r²SCAN run on intermetallic WNiPt in P2₁/m, (010) surface plane, spin-paired calculation finished: surface energy = 2.26 J/m^2
r2SCAN+rVV10 run on AgCdBeAlS₄ in I4̄, (101) surface plane finished: surface energy = 0.70 J/m^2
r²SCAN run on CaInN (calcium indium nitride) in P4/nmm, (110) surface plane finished: surface energy = 0.48 J/m^2
r²SCAN run on Hf₃As₂ (hafnium arsenide) in Pnma, (013) surface plane finished: surface energy = 1.44 J/m^2
r²SCAN run on FeCo₂B₃ (iron cobalt boride) in Pnma, (100) surface plane finished: surface energy = 2.89 J/m^2
r2SCAN+U run on AlWO₄ (aluminum tungsten oxide) in P4̄2₁m, (110) surface plane finished: surface energy = 1.22 J/m^2
r²SCAN run on In₂WO₆ (indium tungsten oxide) in P321, (112̄0) surface plane finished: surface energy = 1.20 J/m^2
r²SCAN run on Sr4SnSe2S3 in Imm2, (121) surface finished: surface energy = 0.37 J/m^2
r²SCAN run on Y₂FeIr₅B₂ (yttrium iron iridium boride) in P4/mbm, (101) surface plane finished: surface energy = 2.12 J/m^2
r²SCAN run on MgNbOsIr in F-43m, (210) surface finished: surface energy = 2.92 J/m^2
r2SCAN+rVV10 run on LaAg₃Sb₂S₆ in R3, (101̄4) surface plane finished: surface energy = 0.43 J/m^2
r²SCAN run on Ta9Nb7C12N6 in P-31m, (2-1-14) surface finished: surface energy = 1.47 J/m^2
r²SCAN run on TlGa₂AlAs₄ (thallium gallium aluminum arsenide) in I4̄, (110) surface plane finished: surface energy = 0.64 J/m^2
r²SCAN run on Li10Lu10O19 in C2, (21-1) surface finished: surface energy = 0.98 J/m^2
r2SCAN+U+rVV10 run on NaNi₂AlO₆ (sodium nickel aluminum oxide) in Pnma, (001) surface plane, spin-paired calculation finished: surface energy = 1.40 J/m^2
r²SCAN run on Nd2Ti2O7 in Fd-3m, (111) surface (remark: may be polar) finished: surface energy = 1.29 J/m^2
r²SCAN run on intermetallic LiTiPd₂ in Fm3̄m, (111) surface plane finished: surface energy = 1.41 J/m^2
r²SCAN run on Ni₃IrSe₈ (nickel iridium selenide) in R3̄, (101̄1) surface plane finished: surface energy = 0.49 J/m^2
r²SCAN run on intermetallic Sm₂₃Mg₄Pt₇ in P6₃mc, (0001) surface plane, another cut of the same face finished: surface energy = 1.06 J/m^2
r2SCAN+U+rVV10 run on SrNi₄O₈ (strontium nickel oxide) in R3̄m, (011̄5) surface plane finished: surface energy = 1.00 J/m^2
r²SCAN run on LiCuSi₂B₁₂ in C2/m, (010) surface plane (remark: may be polar) finished: surface energy = 2.30 J/m^2
r²SCAN run on Hf₂Ta₄Rh₇Sb₇ (hafnium tantalum rhodium antimonide) in P1, (310) surface plane (remark: may be polar) finished: surface energy = 1.77 J/m^2
r²SCAN run on LaAlBr6 in P4122, (112) surface finished: surface energy = 0.09 J/m^2
r²SCAN run on Cd₂SnGeN₄ in I4̄, (110) surface plane finished: surface energy = 1.58 J/m^2